Simulation summary

One impact of a neutral 75 eV Ar atom on Br-terminated Si(100)-(2×1) (one Br per dimer atom) (incidence 0° from the normal, target 0.1 Å from the outermost atom, Br, straight path 0.10 Å from Br elevated 2.1 Å above the top and 0.70 Å from Si at the top, T_slab = 0 K, depth counted down from the host's highest atom, negative above) was studied in r²SCAN molecular dynamics (remark: one trajectory, not a mean), where its potential energy gain after 0.7 fs equals -0.01 eV, its potential energy gain after 4.1 fs equals 0.03 eV, its potential energy gain after 7.5 fs equals 0.70 eV, its potential energy gain after 11 fs equals 5.70 eV, its potential energy gain after 14.8 fs equals 35.18 eV and its potential energy gain after 16.6 fs equals 52.18 eV.